Calculated properties

According to r2SCAN-D4/SMD//B3LYP-D4, the aqueous cleavage of the Si-C bond of Si(OH)3-CH3 (a cluster model of a low-k organosilicate) by acid hydrolysis with H3O⁺ (2 further explicit waters, etchant at 1 mol/L, dissociative path) (remark: this method missed its lab check; the change with temperature is unreliable; probably too high, as the hydronium must stay beside the bond) has a log10 of the Eyring rate per bond in s⁻¹ (80 °C, 1 mol/L of etchant) of -10.6 and a log10 of the Eyring rate per bond in s⁻¹ (160 °C, 1 mol/L of etchant) of -7.8.
According to ωB97M-V/SMD//B3LYP-D4 with no outer waters, the [Ce(C6H4O2)2(C6H5O2)(OH)]³⁻ trianion in the aqueous phase (roughly octahedral, doublet, ligand bound by 5 phenolic O, protonated at phenolic O; ligand, in any protonation state: catecholate) has a lowest Wiberg bond order from Ce to the ligand's phenolic O of 0.41, a highest Wiberg bond order from Ce to the ligand's phenolic O of 0.49 and a Wiberg bond order from Ce to hydroxide of 0.71.
At the PBEsol on HSE06 geometries level, interstitial Mo in wurtzite GaN (P63mc) (charge +1, spin 1/2, about C3v symmetry, nucleus: Mo with 6 N at 2.25 to 2.36 Å and 6 Ga at 2.30 to 2.69 Å, part of the defect and with the most spin) shows a net spin on the atom (in its Voronoi cell) of 0.720 electrons.
According to ωB97M-V/SMD//B3LYP-D4, the aqueous cleavage of the Si-N bond of Si(CH3)(NH2)2-NHSiH3 (a cluster model of SiCN) by HF2⁻ with NH4⁺ (3 further explicit waters, etchant at 1 mol/L, its parts already together, an alternative to the lowest path found, associative path) (remark: this method missed its lab check; ωB97M-V's Si-N barriers are far below those from measured etch rates) has a Gibbs energy barrier at 25 °C (largest rise from the reactants or any minimum reached first) of 54.5 kJ/mol.
According to DD-r2SCAN, interstitial Te in zinc-blende CdTe (F-43m) (net spin 0 μB at charge +2 and 1 μB at charge +1) (remark: the same atoms are lower as another defect; one vibration describes it poorly; the carrier changes its orbital on the way; such barriers missed their lab check, and real ones can be far lower) has a classical capture barrier from the configuration-coordinate curves (hole capture at charge +1) of 0.32 eV.
According to r2SCAN on HSE06 geometries, vanadium (V, which isn't a vacancy) on Al's site in alpha-Al2O3 (R-3c) (charge -1, spin 3/2, about C3 symmetry, nucleus: Al with 6 O at 1.86 to 1.99 Å, 3.51 Å from the atom with the most spin, mean of 3 alike) (remark: the isotropic part lacks core polarization) has an isotropic ²⁷Al hyperfine coupling a of 4.64 MHz and an axial ²⁷Al hyperfine coupling b (A∥ = a + 2b) of 0.62 MHz.
According to LDA, polar orthorhombic (Pca21) HfO2 with Sr on 6.25% of the cation sites and compensating vacancies on 3.12% of the O sites (clamped to the polar phase's (001) plane at -2% biaxial strain, in its own lowest orientation, one quasi-random Hf30Sr2O62 cell) (remark: not checked against measurements) has a shortest edge of the pseudocubic cell of 4.881 Å, a middle edge of the pseudocubic cell of 5.102 Å and a longest edge of the pseudocubic cell of 5.230 Å.
At the RPBE at r2SCAN's lattice level, P on Si's site next to a vacancy of Si in HfSiO4 (I41/amd) (charge -3, C1 symmetry) (remark: the structure may be metastable in r2SCAN) shows a mean distance from P to 4 O neighbours (for the defect's P) of 1.544 Å.
At the DLPNO-CCSD(T)/CBS//B3LYP-D4 plus ωB97M-V/SMD solvation level, the aqueous oxidation of the Ge-Si bond of Ge(SiH3)(OH)2-SiH3 (a cluster model of SiGe) by H2O2 (no further explicit waters, etchant at 1 mol/L, an alternative to the lowest path found, multistep oxidation) (remark: this method missed its lab check; ωB97M-V's barriers for Ge and SiGe are far above those from measured etch rates) shows a Gibbs energy barrier at 25 °C (largest rise from the reactants or any minimum reached first) of 127.8 kJ/mol.
At the harmonic transition-state theory on optB88-vdW//rev-vdW-DF2 level, the elementary step Ir(CH2CHCH2)(CO)3* + * → Ir(CH2CHCH2)(CO)2* + CO* on Ir(100) (remark: the same calculation in rev-vdW-DF2 missed its lab check on barriers; it probably has a faster way to split) shows a log10 of the forward rate constant in s⁻¹ (200 °C) of 12.4, a log10 of the forward rate constant in s⁻¹ (300 °C) of 12.5, a log10 of the forward rate constant in s⁻¹ (400 °C) of 12.6, a log10 of the backward rate constant in s⁻¹ (300 °C, per site at unit coverages) of 7.3 and a log10 of the reaction probability per collision from the gas (300 °C) of 0.0.
According to HSE06, Au_Si associated with H near the HfO2/SiO2/Si0.75Ge0.25(001) interface, Si0.75Ge0.25 strained to Si (3.0 Å into the Si0.75Ge0.25 from interface 1, the upper (001) face of Si0.75Ge0.25 against SiO2) (remark: one site in one model; shallow levels aren't counted) has a stable charge with the Fermi level at the VBM of Si0.75Ge0.25 of 0.00 e and a stable charge with the Fermi level at the CBM of Si0.75Ge0.25 of -1 e.
At the r2SCAN level, Zr in place of Hf at the (110) twin boundary in m-HfO2 (substituting for Hf 3.6 Å from the boundary plane, charge 0, one solute atom per 1.15 nm²) (remark: not checked against measurements) shows a segregation energy from a substitutional site in bulk HfO2 (negative if bound) of 0.00 eV.
At the r2SCAN level, an In atom (with a share of the trapped electrons; neighbours O at 2.09, 2.22, 2.26, 2.45 and 2.47 Å; nearest metal Zn at 2.65 Å; 5.4 Å from the defect) at an O vacancy holding one H (charge -1; as H on metal; the missing O was bonded to 1 Ga and 3 Zn; nearest metals Ga at 1.8 Å, Zn at 1.9 Å, Zn at 2.5 Å, Zn at 2.9 Å and Zn at 3.3 Å) in amorphous mixed oxide of indium, gallium and zinc in the atomic proportions 2:1:3 (remark: a learned potential made the glass; it may ionize in a larger cell; metals trap two of the electrons, and in HSE06 such forms are almost never as stable as charge +1) shows a gain of s electrons in the atom's sphere (relative to the same atom without the defect) of 0.14.
According to HSE06, a B_i center in AlSb (F-43m, #216) has a distance from the B atom to its nearest neighbour, Al (charge -2) of 2.09 Å.
At the r2SCAN level, an added Mn atom in a-SiCN:H (H content 39 at.%) (charge +3, mean over cells' lowest sites) (remark: the glass is a bond-switching model; charge or spin leaves the guest in some cells) shows a Bader charge of Mn of 1.40 e and a net spin moment of 4 μB.
At the r2SCAN+rVV10 level, a 180°-rotated stack of CdI2-type monolayer ZnBr2 on monolayer SnS2 with AbC AcB registry (sites lettered from the bottom, anions in capitals, strained to a common lattice) (remark: not checked against measurements) shows an interlayer spacing between the facing atomic planes of 3.199 Å, an electrostatic potential step (vacuum above minus below) of 100.9 mV, an interlayer shear mode of rigid layers of 15.5 cm-1, an interlayer breathing mode of rigid layers of 29.8 cm-1 and an electron transfer from the lower layer to the upper of -2.98 ×10¹² cm⁻².
At the r2SCAN+rVV10 level, the reaction OH* + CF3COOH → O2CCF3* + H2O (surface group's replacement) on hydroxylated monoclinic ZrO2(-111) with 4.5 bridging OH/nm² (1.33 nm² cell) (remark: not checked against measurements; a barrierless path may exist; a higher saddle may lie on the way; a lower path may exist; the product isn't quite the equation's; the saddle covers only a later part of the step; the saddle covers only part of the step) shows a reverse barrier (from the adsorbed products) of 0.24 eV.
At the r2SCAN level, interstitial Nb (Nb_i) diffusion in NiSi (Pnma, #62) (axes b < a < c) shows a Bader charge of Nb (in the lowest state) of 0.95 e, a magnetic moment of Nb (in the lowest state) of 0 μB, a relaxation volume (in the lowest state) of 24.8 Å³, a shortest Nb-Si distance (in the lowest state) of 2.42 Å and a shortest Nb-Ni distance (in the lowest state) of 2.66 Å.
According to rev-vdW-DF2, chd adsorbed on Rh(111) precovered with 2.5 Me-amd per nm² (1.57 nm² cell, Me-amd: N,N'-dimethylacetamidinate, chd: 1,3-cyclohexadiene) has a net Bader charge on the adsorbate of -0.28 e, a work function change on adsorption of -0.12 eV and a highest harmonic wavenumber of the adsorbate of 3026 cm-1.
According to r2SCAN+rVV10//rev-vdW-DF2, Si2H6* dissociation to SiH3SiH2* and H* on the Co/Si-terminated CoSi(100) surface at a preadsorbed CO coverage of 3.4 nm⁻² (1.17 nm² cell) (remark: not checked against measurements; it may split as it lands; the slab's lower magnetic state isn't used) has a reaction energy (each species adsorbed separately) of -0.68 eV.
At the r2SCAN+rVV10 level, an F atom (bonded to 3 Pd of the surface) of the adsorbed product of the step WF6 → WF5* + F* on bare Pd(111) (coverage 0.95 per nm²) (remark: the product may have lower forms) shows a bond length F-Pd (to the surface) of 2.22 Å and a height above the adsorbate-free surface's top heavy atom of 1.5 Å.
According to HSE06 on r2SCAN+rVV10 geometries, GaN with dual cation substitution by Mg (8.33%) and Si (8.33%) in the layered-hexagonal (h-BN-type) phase, layers held planar (clamped to the wurtzite phase's (0001) plane at 0% biaxial strain, one quasi-random Ga40Mg4Si4N48 cell) (remark: this method missed its lab check) has a computed band gap (counting any defect levels) of 3.08 eV.
According to r2SCAN+rVV10, ferroelectric orthorhombic (Pca2_1) Hf0.5Zr0.5O2(001) sandwiched between RuAl(110) electrodes under short-circuit conditions (10 cation planes thick, ordered alloy, CsCl-type RuAl strained to fit the film, abrupt single-domain model, polarization counted from cubic fluorite, at the interface that the polarization points toward) (remark: not checked against measurements; the film reconstructed here) has an areal density of contacts from the film's Zr to the electrode's Al of 6.3 per nm², a shortest length of contacts from the film's Zr to the electrode's Al of 2.79 Å, a mean length of contacts from the film's Zr to the electrode's Al of 3.04 Å, an areal density of contacts from the film's Hf to the electrode's Al of 6.3 per nm², a shortest length of contacts from the film's Hf to the electrode's Al of 2.81 Å and a mean length of contacts from the film's Hf to the electrode's Al of 3.18 Å.
According to rev-vdW-DF2 with HSE06 band edges, an O_i center in MgZn3Se4 (P-43m, #215) (an ordered alloy, with the pure elements as reservoirs) (remark: a lower state may be missing; not checked against measurements) has a formation energy with Fermi level in mid gap of -0.46 eV and a most stable charge with Fermi level in mid gap of 0.00 e.
According to r2SCAN, a Hg_Ga center in CuAu-I ordered InGaAs2 (In and Ga in alternate (001) planes (the real alloy is mostly random), charge -1) (remark: such values missed their lab check, which had only other elements; one k-point can split like atoms by about 0.3 eV) has an initial-state In 3d binding-energy shift from the perfect crystal (mean over 8 atoms 4.2 Å from the defect's centre) of -0.28 eV and an initial-state Ga 2p binding-energy shift from the perfect crystal (mean over 4 atoms 4.2 Å from the defect's centre) of -0.33 eV.
According to r2SCAN, the Au_Si-Si_i associate in diamond cubic Si (net spin 1 μB at charge 0 and 0 μB at charge -1, in a metastable form at charge 0) (remark: it has rearranged away from the named sites; one charge is never the lowest (negative U); such values missed their lab check) has a relaxation energy (charge -1, from the geometry of charge 0) of 0.38 eV.
According to harmonic transition-state theory on optB88-vdW//rev-vdW-DF2, the elementary step *AlH(Me-amd) → *AlH + *Me-amd on Co(0001) (Me-amd: N,N'-dimethylacetamidinate) (remark: the same calculation in rev-vdW-DF2 missed its lab check on barriers) has a log10 of the forward rate constant in s⁻¹ (200 °C) of -0.8, a log10 of the forward rate constant in s⁻¹ (300 °C) of 1.0, a log10 of the forward rate constant in s⁻¹ (400 °C) of 2.3 and a log10 of the backward rate constant in s⁻¹ (300 °C, per site at unit coverages) of 9.6.
According to r2SCAN, Mg+Hf co-substituted rocksalt Al0.67Sc0.33N (cation-site fractions: 4.17% Mg, 4.17% Hf) (stress-free, one quasi-random Al28Sc16Hf2Mg2N48 cell) (remark: not checked against measurements) has a lattice constant a of 4.255 Å.
According to harmonic transition-state theory on rev-vdW-DF2, the reaction Zr(cyclo[C(CH2)CHCHCHCH])* → Zr* + cyclo[C(CH2)CHCHCHCH]* on Si-terminated ZrSi2(021) (axes c < a < b) (remark: this method missed its lab check on barriers; a much lower path may exist) has a log10 of the forward rate constant in s⁻¹ (200 °C) of -11.8, a log10 of the forward rate constant in s⁻¹ (300 °C) of -7.4, a log10 of the forward rate constant in s⁻¹ (400 °C) of -4.4 and a log10 of the backward rate constant in s⁻¹ (300 °C, per site at unit coverages) of 5.2.
According to B3LYP-D4/C-PCM, the first intermediate in the aqueous cleavage of the In-O bond of [In(OH)3-OSi(OH)3]⁻ (a cluster model of a silicate of In) by HF2⁻ (3 further explicit waters, etchant at 1 mol/L, a path on which the metal first binds the new group; at this point: with the bond whole and a new group other than water on the metal) (remark: continuum solvation is poor at so high a charge) has an angle between the new bond and the bond to the leaving group of 172 degrees.
At the binary-encounter-Bethe (BEB) theory on G0W0 levels//ωB97X-D3(BJ) level, gaseous CH2ClI (name: chloroiodomethane) (remark: not checked against measurements) shows a total electron-impact ionization cross section at 100 eV of 10.8 Å², a total electron-impact ionization cross section at 200 eV of 8.11 Å², a total electron-impact ionization cross section at 500 eV of 4.55 Å² and a total electron-impact ionization cross section at 1000 eV of 2.71 Å².
According to PBEsol ΔSCF on r2SCAN+rVV10 geometries, a Cl atom (bonded to Mo) of intact adsorbed MoOCl4 on uncovered (111) face of CoSi2 with a terminal silicon–cobalt–silicon trilayer (coverage 0.91 per nm²) (remark: its lab check passed, but had no case like this; partly dissociated, with a bond stretched by over 18%; at best metastable, as a reacted form is lower; a charge-transfer final state, so the main line may lie higher) has a core-level Cl 2p3/2 binding energy (from the Fermi level, calibrated to one measured line) of 197.73 eV.